Computed values

Task: estimate the r²SCAN result for monoclinic As4Ba3Zn2 (C2/m, no. 12).
Answer: mean distance from the As site to its first shell of neighbours 2.569 Å

Q: What does PBEsol give for monoclinic AsBa (C2/m, no. 12)?
A: The mean distance from the As site to its first shell of neighbours is 2.490 Å.

Q: What does PBEsol give for In2AlAs3 (Cm)?
A: The mean distance from the As site to its first shell of neighbours is 2.981 Å.

Q: What does r²SCAN give for monoclinic As2H3Li3 (Pm, no. 6)?
A: The mean distance from the As site to its first shell of neighbours is 1.522 Å.